Calculations on Ti3Fe (Immm) with vdW-DF2 yield a V/N of 15.6 Å³ per atom. Calculations on MgPb2HgTe4 (P2/m) with PET-OMat-S (machine-learned potential) yield a V/N of 31.7 Å³ per atom.